Calculated properties

| compound | symmetry | system | method | remark | result |
|---|---|---|---|---|---|
| isolated Cl adatom on Ta(100) | - | - | RPBE | not checked against measurements | adsorption energy relative to the free atom (negative = bound) -4.259 eV |
| wurtzite ZnO | - | V(O)-Ag(Zn) complex, charge +2, spin 1/2, about Cs symmetry, nucleus: Zn with 4 O at 1.95 to 2.00 Å, 3.07 Å from the atom with the most spin, mean of 2 alike | DFT-HSE06 | - | ⁶⁷Zn electric quadrupole coupling e²qQ/h -9.91 MHz; nuclear quadrupole coupling asymmetry η 0.55; Voronoi spin population of the atom 0.005 electrons; PAW-sphere s spin population of the atom -0.001 electrons; Nd↑ − Nd↓ in the atom's PAW sphere 0.005 electrons |
| C | Fd-3m | Sn on C's site next to interstitial C, in its lowest form at each charge | DFT-r2SCAN | depends on the cell's size; the spin is unsure | relaxation volume ΔV_rel of the 0 charge state 27.4 Å³; lowest (most negative or least positive) strain derivative of the formation energy among defect orientations, (001) biaxial tension, q = 0 -1573 meV/%; maximum dE_f/dε over defect orientations for biaxial tensile strain in the (001) plane, charge state 0 -988 meV/%; strain derivative of the defect formation energy for uniaxial stress along [110] (tensile strain positive), charge state 0, minimum over defect orientations -852 meV/%; rate of change of the formation energy with uniaxial-stress tensile strain along [110], q = 0, highest value over orientations -453 meV/% |
| CHC(O)O adsorbed on Ir(100) | - | - | r2SCAN+rVV10//rev-vdW-DF2 | the same calculation in rev-vdW-DF2 missed its lab check | formation energy w.r.t. CH₄(g) + H₂O(g) + H₂(g) 2.37 eV |
| hydroxylated anatase TiO2(001), with 4.7 terminal OH per nm² | - | surface Ti atom (bonded to 6 O; 1.5 Å below the adsorbate-free surface's top heavy atom) beside reacted SiH2I2 (split into H2ISi (on O) and I (on Ti)), coverage 0.78 per nm² | PBEsol ΔSCF on r2SCAN+rVV10 geometries | its lab check passed, but had no case like this; the real surface's full reconstruction is left out; other products may be lower; less sure, as electrons probably drifted into a level that the hole pulls down; less sure for a transition metal in a compound | ΔBE(Ti 2p3/2) vs. the substrate peak -0.57 eV |
| reaction RhCp(CO)2* → RhCp(CO)* + CO* on Rh(211) precovered with 7.9 NH per nm² | - | supercell area of 1.78 nm² | rev-vdW-DF2 | the barrier may be too high, as the path starts above the reactants' lowest state | TS Rh···C distance (bond cleavage) 2.51 Å; imaginary frequency of the transition state (magnitude, rigid slab) 185 1/cm; net atomic Bader charges summed over the adsorbate in the transition state -0.67 e; zero-point energy contribution to the forward activation barrier -0.01 eV |
| bare InP(110) surface | - | etch step (*P)2(*PH)InBr → the surface without it + InBr(g) (InBr leaving; once the site has reacted with 1 HBr), 1.47 nm² supercell | RPBE//r2SCAN+rVV10 | not checked against measurements | ΔE to the separated products 1.55 eV |
| wurtzite GaN | P6₃mc | V(N)-Sc(Ga) complex, charge -1, spin 1, about Cs symmetry, nucleus: Ga with 3 N at 1.99 to 2.01 Å, 2.89 Å from the atom with the most spin, mean of 2 alike | r2SCAN on HSE06 geometries | the ground state is unsure; the isotropic part lacks core polarization; in a test radical the isotropic part was over 25% off the all-electron value | A_iso(⁶⁹Ga) 741 MHz; ⁶⁹Ga anisotropic hyperfine parameter b (A∥ = a + 2b) 23.8 MHz |
| baddeleyite-type HfO₂ | - | Nᵢ-Nb(Hf) complex, charge 0, on the O site with 3 Hf at 2.04 to 2.14 Å, atom: O with 1 N at 1.47 Å, 1 Nb at 2.01 Å and 2 Hf at 2.18 to 2.68 Å, part of the defect | r2SCAN ΔSCF | such values missed their lab check | O 1s binding energy minus its site-averaged value in the defect-free lattice 1.45 eV; initial-state component of the O 1s XPS chemical shift, referenced to the mean of all oxygen sites in the defect-free crystal 1.66 eV; ΔEB(O 1s) due to final-state effects (vs. site-averaged O in the pristine host) -0.21 eV |
| aqueous conversion of [Cu(NO3)3(H2O)3]⁻ (octahedral, doublet, ligand bound by 3 O) to [Cu(NO3)3(H2O)]⁻ (square pyramidal, doublet, ligand bound by 4 O) | - | balanced by liquid water; ligand, in any protonation state: nitrate | ωB97M-V/SMD//B3LYP-D4 with 12 explicit outer waters and a learned potential's vibrations | not checked against measurements; unsure by about 10 kJ/mol | standard Gibbs energy change (ΔG°, 25 °C) 11.0 kJ/mol |
| P42/nmc-phase Hf₀.₅Zr₀.₅O₂ whose cation sites are 12.5% Y and whose O sites are 3.12% vacant, the vacancies compensating the dopant | - | in-plane lattice fixed to the polar phase's (111) plane at 0% biaxial strain, most stable orientation of this phase, one Hf₁₄Zr₁₄Y₄O₆₂ special quasirandom structure | DFT-PBEsol | the same calculation in r2SCAN+rVV10 missed its lab check; the tetragonal cell is distorted, and is tetragonal only on average | energy above the polar Pca2_1 film -19.9 meV per formula unit |
| bond scission HCHO(a) → HCO(a) + H(a) on Mo(110) with an ethylbenzene adlayer of 1.7 molecules/nm² | - | 1.75 nm² cell, PhEt: ethylbenzene | optB88-vdW//rev-vdW-DF2 | not checked against measurements; the search may have missed a lower arrangement of the layer | ΔrE for separately adsorbed species -0.48 eV |
| amorphous In-Zn oxide (In:Zn = 1:2) | - | In atom (bonded to 5 O; 2.46 Å from the defect) at interstitial H (charge +1; as a hydroxyl; nearest metals Zn at 2.2 Å, In at 2.5 Å, In at 2.7 Å, Zn at 2.8 Å and Zn at 2.9 Å) | DFT-r2SCAN | such values missed their lab check, which had only other elements; a learned potential made the glass | QCC C_Q for In-115 -93 MHz; asymmetry parameter of the nuclear quadrupole interaction 0.50 |
| Hf | P6₃/mmc | aluminum on a hafnium site at an I2-type (0001) stacking fault | PBEsol on r2SCAN geometries | not checked against measurements | segregation energy at the site closest to the fault plane (negative = bound) -0.250 eV |
| mono-H-terminated Ge(111), one H per top-layer Ge | - | etch step (*Ge)3GeBr + HCl(g) → (*Ge)2GeBrCl + *GeH (HCl breaking the Ge-Ge back bond), 1.25 nm² supercell | r2SCAN+rVV10 | - | interatomic Ge-Cl distance in the activated complex (bond made by the reaction) 3.12 Å; interatomic Ge-H distance in the activated complex (bond made by the reaction) 1.77 Å; interatomic Cl-H distance in the activated complex (bond cleaved by the reaction) 2.05 Å; Ge···Ge separation in the transition state, a bond that is broken 2.96 Å; lower bound on the imaginary-mode wavenumber of the transition state 415 1/cm |
| layered hexagonal (held flat) GaN with Ca on 8.33% of the cation sites and Zr on 8.33% of the cation sites | - | clamped to the wurtzite phase's (0001) plane at +2% biaxial strain, one quasi-random Ga40Ca4Zr4N48 cell | r2SCAN+rVV10 | - | volume/cation 23.22 Å³; axial ratio c/a 1.450; mean in-plane stress (tensile positive) -8.1 GPa |
| elementary step SiClF₃* → SiF₃* + Cl* on the Si-terminated ZrSi₂(021) surface, axes c < a < b | - | - | harmonic transition-state theory on rev-vdW-DF2 | this method missed its lab check on barriers; DFT didn't follow the whole path | log₁₀ of the forward rate constant kf (s⁻¹) at 200 °C 6.0; log₁₀ of the forward rate constant kf (s⁻¹) at 300 °C 7.0; log₁₀ of the forward rate constant kf (s⁻¹) at 400 °C 7.6; log10 of the reverse rate constant in s⁻¹ at 300 °C, per site at unit coverages -5.6; log10 γ at 300 °C, γ = reaction probability per gas-surface collision -6.9 |
| Y₂O₃(111) (bixbyite, Ia-3, fluorinated surface, 3.1 F/nm²) | - | reaction Y* + 3 F* + 3 CH3OH(g) → Y vacancy + Y(OCH3)3(g) + 3 HF(g) at a top Y atom (originally bonded to 3 O and 3 F), 1.94 nm² supercell | r2SCAN+rVV10 | this method missed its lab check on which materials etch | energy change of the overall reaction per etched atom 10.51 eV |
| Hf1 O4 Zr1 | Pc | Ti(Hf)-C(O) complex, polar orthorhombic phase, Hf and Zr in alternate (001) planes, charge -1, spin 1/2, on the O site with 2 Hf and 1 Zr at a mean 2.11 Å, about C1 symmetry, nucleus: Ti with 1 C at 1.90 Å and 6 O at 2.06 to 2.42 Å, part of the defect, 1.9 Å from the atom with the most spin | DD-PBE0 on HSE06 geometries | this charge is never the stable one | Voronoi spin population of the atom 0.095 electrons |
| amorphous indium-gallium oxide (1:1 In:Ga) | - | In atom (bonded to 6 O at 2.17 to 2.30 Å), pristine, quenched model 8 | DFT-r2SCAN | such values missed their lab check, which had only other elements; a learned potential made the glass | QCC C_Q for In-115 -193 MHz; asymmetry parameter of the nuclear quadrupole interaction 0.47 |
| reconstructed C54 TiSi₂(001) slab with 15.3 O per nm² adsorbed | - | reaction O(g) → O(surface), 1.57 nm² supercell | r2SCAN+rVV10 | not checked against measurements; a rebuilt layer, which a real surface needn't reach | integral reaction energy at this coverage, averaged from zero coverage -7.15 eV |
| bare hex-La₂O₃(0001) | - | etch step *OH + *OH → *O + H2O(g) (H2O forming from OH and a neighbouring OH; once the site has reacted with 2 HCl), cell area 1.20 nm² | transition-state theory on HSE06-D3(BJ)//r2SCAN+rVV10 | not checked against measurements; other bonds change too; the initial surface may have a lower form; the products lie above the transition state | decadic logarithm of the rate coefficient in s⁻¹ for passage over the barrier at 25 °C -2.5; decadic logarithm of the rate coefficient in s⁻¹ for passage over the barrier at 250 °C 4.0; decadic logarithm of the rate coefficient in s⁻¹ for passage over the barrier at 600 °C 7.4 |
| amorphous InGaZnO₄ slab bearing 6.9 OH per square nanometer of surface | - | band of the rock of CH3 bonded to C (mixed with the C-C stretch of CH3 bonded to C; the lower in wavenumber of 2 such; one mode per cell) at the reacting site before the step O-SiH2(NEt2)* + H2O → O-SiH2(OH)* + HNEt2 (earlier: SiH2(NEt2)2 binds at O-H and loses NEt2 as HNEt2), 1.2 nm² surface cell | rev-vdW-DF2 | such values missed their lab check in r2SCAN+rVV10; one small patch, and a learned potential made the glass | harmonic vibrational wavenumber ν̃ 1064 1/cm |
| α-cristobalite SiO2(101) with 4.9 single silanols per nm² | - | band of the C-H stretch of CH bonded to two C and Ru (5 modes per cell) at the reacting site before the step O-Ru(C5H5)(CO)2* + H2O → O-Ru(OH)(CO)2* + CpH (earlier: RuCpEt(CO)2 binds at O-H and loses Et as C2H6), 1.6 nm² cell | rev-vdW-DF2 | such values missed their lab check in r2SCAN+rVV10 | intensity-weighted mean harmonic frequency 3160 1/cm |